DFT results

compound, case, functional, remark, result
gaseous GeCl2(PMe3), name: dichloro(trimethylphosphine)germanium, binary-encounter-Bethe (BEB) theory on Hartree-Fock orbitals with an ωB97M-V threshold, not checked against measurements, total electron-impact ionization cross section at 70 eV 21.8 Å²; total electron-impact ionization cross section at 100 eV 20.7 Å²; total electron-impact ionization cross section at 200 eV 15.9 Å²; total electron-impact ionization cross section at 500 eV 9.03 Å²; total electron-impact ionization cross section at 1000 eV 5.40 Å²
amorphous gallium-zinc oxide (1:5 Ga:Zn), "Zn atom (bonded to 3 O; 3.78 Å from the defect) at an O vacancy holding two H (charge +2; as one H on metal and a hydroxyl; the missing O was bonded to 4 Zn; nearest metals Zn at 2.1 Å, Zn at 2.2 Å, Zn at 2.3 Å, Zn at 2.8 Å and Zn at 3.7 Å)", r2SCAN, "not checked against measurements; a learned potential made the glass; without the cell's charged background, about 0.2 eV higher per unit of positive charge; with the core hole its sign may differ", "ΔEB(Zn 1s, initial state) with respect to the pristine-film Zn average 0.57 eV; initial-state zinc 1s core-electron binding energy minus that of the same atom without the defect 0.02 eV"
SiO2 on Si(111), "Si dangling bond (backed by three Si, a centre of the Pb family) near the interface, 0.8 Å into the Si from interface 2", r2SCAN, one site in one model; one charge is only metastable; the same calculation in HSE06 failed its lab check, "ε(+1/0) − E_VBM, Si -0.15 eV"
amorphous InGaZnO4 of low density (5.53 g/cm³), "O atom (bonded to 1 Ga and 2 Zn; to 1 Ga and 3 Zn without the defect; 2.57 Å from the defect) at an O vacancy (charge +2; the missing O was bonded to 2 In and 1 Ga; nearest metals In at 2.5 Å, Ga at 3.0 Å, In at 3.0 Å, Zn at 3.1 Å and In at 3.3 Å)", r2SCAN, such values missed their lab check; a learned potential made the glass, ¹⁷O quadrupole coupling C_Q (eQV_zz/h) 5.14 MHz; quadrupole asymmetry parameter η 0.49
"SiO2 (amorphous, low density)", "one CO molecule, at rest in the deepest energy well of a single cell, centered 3.28 Å from the closest atom of the undisturbed matrix, with a closest contact of 3.23 Å between C and O", r2SCAN+rVV10, the glass is a bond-switching model, net Bader charge on the molecule 0.00 e; separation of the bonded atoms in the molecule 1.136 Å; maximum atomic displacement of the glass 0.02 Å; strain energy of the glass network 0.00 eV
"β-Ga2O3 (010), clean surface", "ligand transfer O* + SiF4 → O-SiF3* + F*, which hands F to a top Ga atom (originally bonded to 3 O), 1.37 nm² supercell", r2SCAN+rVV10, "the saddle covers only a later part of the step; the surface is metastable, as it has a lower form", "r(F-Ga) at the TS, bond formed 1.81 Å; r(Si-O) at the TS, bond formed 1.72 Å; silicon-fluorine distance in the transition-state geometry, for the bond that breaks 2.38 Å; lower bound on the imaginary-mode wavenumber of the transition state 109 cm^-1"
first transition state in the aqueous cleavage of the Si-O bond of Si(OSiH3)2(OH)-OSiH3 (a cluster model of SiO2) by water (helped by F⁻), "3 further explicit waters, etchant at 1 mol/L, associative path; at this point: Si-O forms", ωB97M-V/SMD//B3LYP-D4, -, Si-O Wiberg bond order (bond to the leaving group) 0.61; IAO-derived charge of the silicon center 1.88 e; IAO charge on the leaving O -1.02 e; forming-bond Si–O Wiberg index 0.22
"hydroxylated monoclinic HfO2(-111) with 2.3 terminal OH, 2.3 bridging OH and 2.3 H2O per nm², with TaCl5 adsorbed", "adsorbed without dissociation, 0.76/nm²", r2SCAN+rVV10, a bond of the surface opens, net Bader charge of the adsorbate -0.32 e; vacuum level shift upon adsorption 0.62 eV
reaction Ru(CH2CHCH2)2(cod)(g) + 39 O3(g) → Ru(s) + 14 CO2(g) + 39 O2(g) + 11 H2O(g), "cod: 1,5-cyclooctadiene", ωB97M(2) with measured sublimation enthalpies, the same calculation in ωB97M-V missed its lab check, reaction enthalpy at 298 K -157.16 eV
clean Al(111), "surface Al atom (bonded to 9 Al, and to Cl of the adsorbate; 0.2 Å above the adsorbate-free surface's top heavy atom; one of 2 alike) beside intact adsorbed AlCl3, at a coverage of 0.91/nm²", PBEsol ΔSCF on r2SCAN+rVV10 geometries, "its lab check passed, but had no case like this", "binding energy of the Al 2p3/2 photoemission line (zero at the Fermi level, calibrated using one measured line) 73.06 eV; Al 2p3/2 binding energy shift relative to the substrate peak 0.42 eV"
iPrNH2 adsorbed on bare Cu(111), "coverage 1.14 per nm², intact", r2SCAN+rVV10, -, "substrate deformation energy E_def,sub 0.08 eV; E(adsorbate in adsorbed geometry) − E(relaxed free adsorbate) 0.05 eV; E_int between the deformed adsorbate and surface -1.21 eV; non-local dispersion part of the adsorption energy -0.35 eV"
gaseous Al(acac), name: (acetylacetonato)aluminium, CCSD(T)//ωB97X-D3(BJ), not checked against measurements, vertical ionization energy 7.32 eV; IP_ad 6.82 eV; electron affinity (vertical) 0.30 eV; adiabatic electron affinity 0.73 eV; vertical detachment energy (VDE) of the anion 1.02 eV
Re on Pd(111) in pseudomorphic registry, 1 ML, r2SCAN+rVV10, the slab's magnetism may be an artefact, WF 5.70 eV; nearest-neighbor distance from the first layer to substrate Pd 2.66 Å; atoms-in-molecules (AIM) charge per atom of the first layer 0.16 e; absolute Hirshfeld spin moment per atom of the top layer 0.02 Bohr magnetons; Ed − EF of the surface layer -0.91 eV
Al substituting for Ti in a TiN(001)/monoclinic HfO2(010)/TiN(001) stack carrying 3.7 extra O atoms per nm², "electrode termination layer at interface 1, bonded to 5 N and 1 O atoms, sheet density 9.4×10¹³/cm²", r2SCAN, one site in one model; not checked against measurements, "ΔEf at the electrode EF, fcc Al and hcp Ti as chemical-potential references 1.42 eV"
"O-doped GaN (P63mc, 2.78% of N sites substituted, 1.2×10²¹ cm⁻³)", "periodically repeated neutral dopants, lattice constants fixed at the undoped r2SCAN values, no SOC", r2SCAN, not checked against measurements, impurity scattering potential for electrons (rms matrix element times cell volume) at q = 0.61 Å⁻¹ and 1.21 eV from the conduction band edge 120 eV Å³
gaseous ZrCl(OEt), name: chloro(ethoxo)zirconium, ωB97M-V//ωB97X-D3(BJ), not checked against measurements, vertical detachment energy (VDE) of the anion 1.17 eV